Calculated properties

| formula | symmetry | theory | result | measured |
|---|---|---|---|---|
| alpha-Mn2O3 | Pbca, No. 61 | r²SCAN+U | density 4.94 g/cm³; formation energy ΔE_cp relative to the most competing phases -12 meV atom⁻¹ | density 4.89 g/cm³ (α, 298 K) |
| HBO2 | P212121, No. 19 | r²SCAN+rVV10 | density 2.72 g/cm³; formation energy ΔE_cp relative to the most competing phases 54 meV atom⁻¹; cohesion energy 5.57 eV atom⁻¹ | HBO2 (phase not stated): density 2.49 g/cm³ |
| Mg5(BO3)3F | Pnma, No. 62 | DFT (r2SCAN) | density 3.12 g/cm³; formation energy ΔE_cp relative to the most competing phases -6 meV atom⁻¹; cohesion energy 5.95 eV atom⁻¹ | density 3.1 g/cm³ (calculated from X-ray cell, X-ray diffraction) |
| ReRu | P-6m2 | DFT (r2SCAN) | density 16.95 g/cm³; formation energy ΔE_cp relative to the most competing phases 15 meV atom⁻¹; cohesion energy 7.00 eV atom⁻¹; electronic density of states at the Fermi level N(E_F) 0.71 per eV per atom | - |
| Li3PbTe | R-3m, No. 166 | r²SCAN+rVV10 | density 4.92 g/cm³; formation energy ΔE_cp relative to the most competing phases 68 meV atom⁻¹; cohesion energy 2.85 eV atom⁻¹ | - |
| Ag2Be2SnS5 | P21, No. 4 | r²SCAN+rVV10 | density 4.39 g/cm³; formation energy ΔE_cp relative to the most competing phases 62 meV atom⁻¹ | - |
| VMn3Al2 | P-3m1, No. 164 | DFT (r2SCAN) | density 5.30 g/cm³; formation energy ΔE_cp relative to the most competing phases -3 meV atom⁻¹; cohesion energy 3.94 eV atom⁻¹; electronic density of states at the Fermi level N(E_F) 0.19 per eV per atom | - |
| Co2Pd6B | P-3m1, No. 164 | DFT (r2SCAN) | density 10.24 g/cm³; formation energy ΔE_cp relative to the most competing phases 113 meV atom⁻¹; cohesion energy 4.51 eV atom⁻¹; electronic density of states at the Fermi level N(E_F) 0.60 per eV per atom | - |